DFT results

Compound, Symmetry, System, Method, Remark, Top optical phonon [cm⁻¹]
YPd6Zn, "P4/mmm, tetragonal", -, PBEsol, without LO-TO splitting, 214
CsPbBr3, "R-3c, rhombohedral", -3% equibiaxial strain in (0001), PBEsol, without LO-TO splitting, 164